Computed values

monoclinic Mo₂W₂SeTe₇ (Pm), (001) in-plane biaxial strain of +1% | PBE+D3(BJ) | a 6.346 Å | unit cell dimension b 3.486 Å | c-axis length 13.19 Å | density 8.761 g/cm^3 | mean NN distance 2.696 Å | minimum first-shell distance around W 2.527 Å
monoclinic CrMo₂Hf (P2/m), [010]–[100] shear strain: +1.12% | PBEsol | density of electronic states g(E) within roughly 0.2 eV on either side of the Fermi level 0.847 states/eV per atom | average electron speed at the Fermi level 4.427 10⁵ m/s | energy relative to the unstrained structure 0.475 meV/atom | shear stress σs 0.903 GPa
rhombohedral InSbSe₃ (R3m) | PBE+D3(BJ) | atomic volume 25.7 Å^3/atom
orthorhombic MoWTa (Fmm2), (001) in-plane biaxial strain of -3% | PBE | maximum first-shell bond length around tungsten 2.832 Å | out-of-plane strain ε⊥ for the (001) orientation 2.923 %
CuGe3Te4 (Cmmm), -0.8% uniaxial strain along [001] | PBE | density of electronic states g(E) within roughly 0.2 eV on either side of the Fermi level 0.420 states/eV per atom | energy relative to the unstrained structure 0.434 meV/atom | stress along the uniaxial loading direction (positive for tension) -0.554 GPa
HfWN2 (P-6), +2.4% biaxial strain in the (0001) plane | PBE | out-of-plane strain ε⊥ for the (0001) orientation -1.115 %
rhombohedral CuAl (R3̄m) | PET-MAD-S 1.6 (machine-learned potential) | ΔHf -0.11 eV per atom [lab value: CuAl (C2/m): formation enthalpy -9.8 kcal/mol, or -0.212 eV/atom (298 K)]
tetragonal GaAlP₂ (P4̄m2) | GFN1-xTB (tight binding) | atomic volume 22.0 Å^3/atom